| crystal | system | functional | remark | activation energy for reaction out of the adsorbed state from the Arrhenius equation at 250 °C [eV] | log10 k_fwd (k_fwd in s⁻¹, adsorbed reactant) at 250 °C | common logarithm of the rate coefficient for the reverse process (per second) at 250 °C | log10 of the reactive sticking coefficient at 250 °C |
|---|---|---|---|---|---|---|---|
| amorphous HfO2 with 6.7 OH/nm² | reaction O-H* + Hf(NMe2)4 → O-Hf(NMe2)3* + HNMe2 (Hf(NMe2)4 = tetrakis(dimethylamido)hafnium) at a full inhibitor layer of ethanol (bound by EtOH + OH* → C2H5O* + H2O; 5.9 per nm²), less one molecule per cell,, 1.19 nm² supercell, gas pressure 10 Pa | transition-state theory on optB88-vdW//r²SCAN+rVV10 | not checked against measurements; an unconfirmed saddle; one patch of a glass that a learned potential made; with estimated vibrations | 1.02 | 0.1 | 13.0 | -9.5 |